Computed values

potassium chromium silver arsenide K4CrAgAs3 (P21/m) / r2SCAN meta-GGA / formation energy: -0.5 eV per atom
lutetium copper selenide LuCuSe2 (P-421m) / r2SCAN meta-GGA / calculated band gap: 1.4 eV
TiTa2Os4RhB2 (P4/mbm) / GGA-PBE / calculated band gap: 0.0 eV
Bi3O3(OH)F2 (P1), spin polarisation off / r2SCAN meta-GGA / formation energy: -1.6 eV per atom
calcium nitride Ca2N (R-3m) / r²SCAN+rVV10 / density: 2.20 g/cm³ / energy above competing phases: -78 meV/atom / cohesive energy: 4.01 eV/atom / states at Fermi level: 0.27 per eV per atom
cesium scandium bromide Cs2ScBr5 (Cmcm) / r²SCAN+rVV10 / net magnetic moment: 0.0 μB per atom
LiBrF4 (P-1) / r2SCAN meta-GGA / shear modulus: 3.5 GPa / Young's modulus: 9.3 GPa
rubidium thallium vanadium oxide RbTl2VO4 (Imm2) / r²SCAN+rVV10 / bulk modulus: 29 GPa
uranium tungsten carbide UW2C2 (P-3m1) / r2SCAN meta-GGA (remark: the magnetic order is undecided) / largest atomic moment: 1.04 μB / magnetisation: 0.00 T / size of the spin polarisation at Fermi level: 0.0 % / lead of parallel spins over the best other order: -1 meV per magnetic atom
gallium niobium molybdenum oxide GaNbMoO7 (R3) / r2SCAN meta-GGA / net magnetic moment: 0.0 μB per atom
Nb2SiB2 (P63/mmc), spin polarisation off / r2SCAN meta-GGA / volume: 12 Å³ per atom
M'-YTaO4 / DD-RSH-CAM with spin-orbit coupling / calculated excess of the least direct gap over the band gap by DD-RSH-CAM: 0.45 eV
TiNi2Cd (Fm-3m) / r2SCAN meta-GGA / density: 8.39 g/cm³ / energy above competing phases: 139 meV/atom / cohesive energy: 3.96 eV/atom / states at Fermi level: 0.72 per eV per atom
protactinium iodide PaI3 (P63/mmc) / r²SCAN+rVV10 / density: 5.23 g/cm³ / energy above competing phases: 81 meV/atom / cohesive energy: 3.84 eV/atom [measured: PaI3 (Cmcm): density 6.69 g/cm³ (298 K)]
ZrTi4N5 (C2/m) / GGA-PBE / volume: 10 Å³ per atom
lithium nickel niobium oxide Li5Ni2NbO8 (Pc) / r2SCAN meta-GGA / volume: 9 Å³ per atom
titanium vanadium chromium carbide TiVCr2C4 (P-3m1) / r2SCAN meta-GGA / volume: 9 Å³ per atom
iron tin sulfide Fe2SnS4 (Cmmm) / r2SCAN meta-GGA / largest atomic moment: 3.26 μB / magnetisation: 0.00 T / size of the spin polarisation at Fermi level: 0.0 % / lead of parallel spins over the best other order: -129 meV per magnetic atom
tantalum cobalt germanide Ta6CoGe2 (I4/mcm) / GGA-PBE / formation energy: -0.4 eV per atom
CsTaSe6 (C2) / r²SCAN+rVV10 / calculated band gap: 0.4 eV
RbI2Br (P213) / r²SCAN+rVV10 / net magnetic moment: 0.0 μB per atom
3R-AgAlO2 / r2SCAN meta-GGA / density: 6.28 g/cm³ / energy above competing phases: -59 meV/atom
SrCaPt intermetallic (Pnma) / r2SCAN meta-GGA / net magnetic moment: 0.0 μB per atom
magnesium vanadium oxide Mg3V2O5 (P2) / r²SCAN+U / net magnetic moment: 0.0 μB per atom